At the PBEsol ΔSCF on r2SCAN+rVV10 geometries level, a surface Co atom (bonded to 7 Si; 0.7 Å below the surface's top heavy atom; one of 9 alike) of bare CoSi2(111), ending in a Si-Co-Si trilayer (remark: its lab check passed, but had no case like this; its calibration, in a metal, may not carry over) shows a core-level Co 2p3/2 binding energy (from the Fermi level, calibrated to one measured line) of 778.30 eV.
According to PBEsol ΔSCF on r2SCAN+rVV10 geometries, a surface Co atom (bonded to 9 Co, and to Mo of the adsorbate; 0.2 Å below the adsorbate-free surface's top heavy atom) beside the adsorbed product of the step MoF6 → MoF5* + F* on adsorbate-free Co(0001) (coverage 1.19 per nm²) (remark: its lab check passed, but had no case like this; its calibration, in a metal, may not carry over; the product may have lower forms; about the mean of a spin-split line) has a core-level Co 2p3/2 binding energy (from the Fermi level, calibrated to one measured line) of 778.23 eV.